DFT results

Calculations on tetragonal CaSnTe$_2$ in P4/mmm with PBEsol yield a polycrystalline shear modulus in the Voigt-Reuss-Hill approximation of 24.04 GPa, a VRH Young's modulus of 60.97 GPa, a maximum phonon frequency at Γ (simulation cell) of 172.2 cm⁻¹, a Poisson's ratio (Hill) of 0.268, a polycrystalline longitudinal sound velocity of 3.720 km/s and an isotropic aggregate V$_S$ of 2.093 km/s.
With MACE-MPA-0 (machine-learned potential), we obtain for monoclinic InAl$_7$N$_5$P$_3$ in Pm a polycrystalline shear modulus in the Voigt-Reuss-Hill approximation of 53.97 GPa, a VRH Young's modulus of 142.2 GPa, a Poisson's ratio (Hill) of 0.317, an empirically predicted hardness H$_V$ of 8.150 GPa, a polycrystalline longitudinal sound velocity of 7.759 km/s and an isotropic aggregate V$_S$ of 4.017 km/s.
With PET-OMAD-S (machine-learned potential), we obtain for rhombohedral MgZn$_4$S$_5$ in R3m a polycrystalline shear modulus in the Voigt-Reuss-Hill approximation of 28.60 GPa, a VRH Young's modulus of 75.63 GPa, an elastic stiffness constant C$_{11}$ of 118.1 GPa, an elastic stiffness constant C$_{12}$ of 51.00 GPa, an elastic stiffness constant C$_{13}$ of 42.92 GPa and an elastic stiffness constant C$_{33}$ of 128.8 GPa.
Calculations on monoclinic Ge$_5$STe$_4$ in C2/m with SevenNet-l3i5 (machine-learned potential) yield a polycrystalline shear modulus in the Voigt-Reuss-Hill approximation of 27.95 GPa, a VRH Young's modulus of 70.30 GPa, a Poisson's ratio (Hill) of 0.257, a polycrystalline longitudinal sound velocity of 3.819 km/s, an isotropic aggregate V$_S$ of 2.183 km/s and a Debye temperature from elastic wave velocities of 244.9 K.
With PET-OMat-S (machine-learned potential), we obtain for hexagonal HfZrTiN$_3$ in P6$_3$mc a polycrystalline shear modulus in the Voigt-Reuss-Hill approximation of 130.1 GPa, a VRH Young's modulus of 329.6 GPa, an elastic stiffness constant C$_{11}$ of 443.2 GPa, an elastic stiffness constant C$_{12}$ of 144.5 GPa, an elastic stiffness constant C$_{13}$ of 112.3 GPa and an elastic stiffness constant C$_{33}$ of 493.6 GPa.
With MACE-MPA-0 (machine-learned potential), we obtain for tetragonal Ba$_3$Ga$_2$O$_6$ in I4/mmm a polycrystalline shear modulus in the Voigt-Reuss-Hill approximation of 43.12 GPa, a VRH Young's modulus of 112.4 GPa, an elastic stiffness constant C$_{11}$ of 134.0 GPa, an elastic stiffness constant C$_{12}$ of 100.7 GPa, an elastic stiffness constant C$_{13}$ of 54.51 GPa and an elastic stiffness constant C$_{33}$ of 170.3 GPa.
With LDA+U, we obtain for PdO2 in P-3m1 (remark: doubtful: it relaxed to a cell whose proportions differ from the given one's by over 8%) a polycrystalline shear modulus in the Voigt-Reuss-Hill approximation of 64.49 GPa, a VRH Young's modulus of 162.1 GPa, an elastic stiffness constant C$_{11}$ of 375.4 GPa, an elastic stiffness constant C$_{12}$ of 113.8 GPa, an elastic stiffness constant C$_{13}$ of 61.60 GPa and an elastic stiffness constant C$_{33}$ of 78.42 GPa.
With PET-OMat-S (machine-learned potential), we obtain for Ta4Nb2MoW5 in I4mm a polycrystalline shear modulus in the Voigt-Reuss-Hill approximation of 61.86 GPa, a VRH Young's modulus of 170.3 GPa, a maximum phonon frequency at Γ (simulation cell) of 235.4 cm⁻¹, an E$_{mix}$ (ref. Ta$_2$NbMo$_3$ and Ta$_2$NbW$_3$, both P4/mmm) of 0.173 meV atom⁻¹, a Poisson's ratio (Hill) of 0.377 and a polycrystalline longitudinal sound velocity of 4.478 km/s.